Computed values

- Hf₂CSn MAX phase, under +4.5% shear between [11̄00] and [0001]: GGA-PBEsol lowest ω_opt(Γ) (< 0 if imaginary) 47.87 cm^-1
- MgPbBeSnTe₄ [P2/m, No. 10]: PET-MAD-S 1.6 (machine-learned potential) lowest ω_opt(Γ) (< 0 if imaginary) -141.4 cm^-1
- HfSnGe2O8 [Pmmm]: GGA-PBEsol lowest ω_opt(Γ) (< 0 if imaginary) 83.29 cm^-1, average high-frequency dielectric constant 4.729, n_avg (long-wavelength limit, mean over directions) 2.175
- Mo₄Se₃ [R3̄m, No. 166]: r²SCAN+rVV10 lowest ω_opt(Γ) (< 0 if imaginary) -34.64 cm^-1
- Ba₂CuPtGe₆ [Amm2, No. 38]: r2SCAN meta-GGA lowest ω_opt(Γ) (< 0 if imaginary) 78.32 cm^-1
- tin diselenide [I4̄2d, No. 122], -4.5% [110] uniaxial strain, lateral dimensions fixed: GGA-PBEsol (remark: doubtful: it relaxed to a cell whose proportions differ from the given one's by over 8%) lowest ω_opt(Γ) (< 0 if imaginary) 24.63 cm^-1
- WMn₂Pt [P4/mmm, No. 123], +0.8% [110] uniaxial strain: PET-OMat-S (machine-learned potential) lowest ω_opt(Γ) (< 0 if imaginary) 103.0 cm^-1
- SrPbP [P4/nmm, No. 129]: HSE06 hybrid DFT lowest ω_opt(Γ) (< 0 if imaginary) 41.94 cm^-1
- YScIn₂N₄ [P4mm, No. 99], -2% (001) biaxial strain: SevenNet-l3i5+D3(BJ) (machine-learned potential) lowest ω_opt(Γ) (< 0 if imaginary) 103.9 cm^-1
- PtNi₂Si₄ [R3̄m, No. 166], under an applied pressure of 3 GPa: MACE-MPA-0 (machine-learned potential) lowest ω_opt(Γ) (< 0 if imaginary) 81.16 cm^-1
- Ca4PCl5 [C2/m], -2% uniaxial strain along [100]: r2SCAN meta-GGA lowest ω_opt(Γ) (< 0 if imaginary) 59.42 cm^-1, average high-frequency dielectric constant 3.333, n_avg (long-wavelength limit, mean over directions) 1.826
- gray antimony (Sb), under biaxial strain of +3% in the (101̄0) plane, other dimensions fixed: HSE06 hybrid DFT lowest ω_opt(Γ) (< 0 if imaginary) 125.3 cm^-1
- NiAs-type scandium monotelluride, +2% (112̄0) biaxial strain: DFT-LDA lowest ω_opt(Γ) (< 0 if imaginary) 118.6 cm^-1
- KGaSe₂ [I4/mcm, No. 140]: HISS lowest ω_opt(Γ) (< 0 if imaginary) 80.73 cm^-1
- Mo₄W₅ [P3̄m1, No. 164], same cell size and shape as Ta₄W₅: GGA-PBEsol lowest ω_opt(Γ) (< 0 if imaginary) 108.9 cm^-1
- Ca2VAsO7 [Cm], +0.5% uniaxial strain along [100]: r2SCAN meta-GGA lowest ω_opt(Γ) (< 0 if imaginary) 109.0 cm^-1, average high-frequency dielectric constant 3.156, n_avg (long-wavelength limit, mean over directions) 1.776